First-principles data

Compound; System; Theory; Remark; Result
bond scission in adsorbed N2H4 to give 2 NH2* on Ru(10-15); -; RPBE//rev-vdW-DF2; -; "E_a from the adsorbed reactant 0.27 eV; TS energy vs. gas-phase reactant -0.92 eV"
the reaction Rh(acac)3* → Rh(acac)2* + acac* on Si-terminated MnP-type RhSi(011) (axes b < a < c); acac: acetylacetonate; RPBE//rev-vdW-DF2; "the path may rise further; only an estimate, as no saddle converged; the reactant is unbound in this method, so this means little"; E_a from the adsorbed reactant 0.23 eV
the reaction C6H6* → cyclo[CCHCHCHCHCH]* + H* on Si-terminated C54-TiSi2(111) precovered with 18.4 Si per nm²; 1.36 nm² cell; r2SCAN+rVV10//rev-vdW-DF2; "the same calculation in rev-vdW-DF2 missed its lab check on clean surfaces' barriers; the surface itself rearranges; the layer rearranges into a lower form than its reference; an adsorbed state may be short-lived; the layer is metastable; only an estimate, as no saddle converged"; "E_a from the adsorbed reactant 0.70 eV; reverse E_a relative to isolated adsorbed products 1.90 eV"
the reaction Al(N(CH3)2)2(Cp)* → Al(N(CH3)2)(Cp)* + N(CH3)2* on Al/Ni-terminated NiAl(110); -; rev-vdW-DF2; this method missed its lab check; "E_a from the adsorbed reactant 0.68 eV; TS energy vs. gas-phase reactant -1.82 eV"
*CH3 → *CH2 + *H over Mo(110); -; RPBE//rev-vdW-DF2; -; E_a from the adsorbed reactant 0.69 eV
dissociation step cyclo[CH(SiH)CHCHCHCH]_ads → Cp_ads + SiH_ads on a δ-Ni2Si(100) slab terminated by Ni (bulk cell axes b < a < c); -; RPBE//rev-vdW-DF2; -; E_a from the adsorbed reactant 0.61 eV
reaction Rh(CH2CHCHCH2)(Cp)* → Rh(cyclo[CCHCHCHCH])(CH2CHCHCH2)* + H* on Rh(111); -; rev-vdW-DF2; this method missed its lab check; "E_a from the adsorbed reactant 0.54 eV; TS energy vs. gas-phase reactant -2.30 eV"
decomposition of surface-bound Ta(CH3) to Ta* and CH3* on Al-terminated Al3Ta (110); -; optB88-vdW//rev-vdW-DF2; the same calculation in rev-vdW-DF2 missed its lab check; E_a from the adsorbed reactant 0.91 eV